- OH-terminated amorphous HfO2 (6.7 OH nm⁻²), reaction OH* + aniline → NHPh* + H2O, 1.19 nm² cell: r²SCAN+rVV10 (remark: one patch of a glass that a learned potential made) QTAIM charge of the reacting Hf atom at the transition state 2.72 e, QTAIM charge of the reacting O atom at the transition state -1.26 e, QTAIM charge of the reacting N atom at the transition state -1.33 e, QTAIM charge of the reacting H atom at the transition state 0.59 e
- bare Ru(0001) surface, reaction HfCl4 → HfCl3* + Cl* at a full inhibitor layer of isopropanol (bound by iPrOH → C3H7O* + ½ H2; 3.8 per nm²), 1.57 nm² cell: r²SCAN+rVV10 (remark: the inhibitors move aside, over an unknown barrier) QTAIM charge of the reacting Hf atom at the transition state 2.20 e, QTAIM charge of the reacting Cl atom at the transition state -0.60 e
- OH-terminated α-cristobalite SiO2(101), 4.9 single SiOH/nm², reaction O-Hf(NEtMe)(OH)2* + H2O → O-Hf(OH)3* + HNEtMe (co-reactant's ligand exchange; following O-H* + Hf(NEtMe)4 → O-Hf(NEtMe)3* + HNEtMe and then O-Hf(NEtMe)3* + H2O → O-Hf(NEtMe)2(OH)* + HNEtMe and then O-Hf(NEtMe)2(OH)* + H2O → O-Hf(NEtMe)(OH)2* + HNEtMe; the grafted Hf is bonded to one O and one OH of the surface), 1.63 nm² cell: r²SCAN+rVV10 qB(reacting Hf, TS) 2.71 e, qB(reacting N, TS) -1.26 e, qB(reacting O, TS) -1.25 e, qB(reacting H, TS) 0.58 e
- bare W(110) surface, reaction HfCl4 → HfCl3* + Cl* at a full inhibitor layer of butylphosphonic acid (bound by BuPO3H2 → PC4H10O3* + ½ H2; 5.4 per nm²), less one molecule per cell,, 1.48 nm² cell: r²SCAN+rVV10 (remark: the inhibitors move aside, over an unknown barrier; the reference layer relaxed to a lower form) QTAIM charge of the reacting Hf atom at the transition state 2.12 e, QTAIM charge of the reacting Cl atom at the transition state -0.62 e
- Mo(110) clean surface, reaction HfCl4 → HfCl3* + Cl* (dissociative adsorption), 1.12 nm² cell: r²SCAN+rVV10 qB(reacting Hf, TS) 1.64 e, qB(reacting Cl, TS) -0.68 e
- bare Cu(111) surface, reaction HfCl4 → HfCl3* + Cl* at a full inhibitor layer of 1,3-dimethylimidazol-2-ylidene (bound by IMe → C5H7N2* + ½ H2; 3.4 per nm²), less one molecule per cell,, 1.48 nm² cell: r²SCAN+rVV10 (remark: the inhibitors move aside, over an unknown barrier) QTAIM charge of the reacting Hf atom at the transition state 2.16 e, QTAIM charge of the reacting Cl atom at the transition state -0.62 e
- bare NiSi(010), in the setting Pnma, whose b is the shortest axis, reaction HfCl4 → HfCl3* + Cl* at a full inhibitor layer of butanethiol (bound by BuSH → C4H9S* + H*; 4.4 per nm²), less one molecule per cell,, 1.13 nm² cell: r²SCAN+rVV10 (remark: other bonds change too; the reference layer relaxed to a lower form; the slab has a lower form) QTAIM charge of the reacting Hf atom at the transition state 2.28 e, QTAIM charge of the reacting Cl atom at the transition state -0.61 e
- HfF4(-111), ligand transfer F* + Hhfac → hfac* + HF, which hands hfac to a top Hf atom (originally bonded to 6 F), 1.78 nm² cell: r²SCAN+rVV10 Bader atomic charge of the reacting hafnium atom in the transition-state structure 2.90 e, Bader atomic charge of the reacting fluorine atom in the transition-state structure -0.73 e, Bader atomic charge of the reacting hydrogen atom in the transition-state structure 0.69 e